Computed values

crystal  space group  theory  mean electron effective mass [m_e]
SrZnO2  Pnma  HSE06 with spin-orbit coupling where it matters, over all directions  0.35
BaSr2As2S6  Cc, no. 9  r²SCAN, over all directions  2.28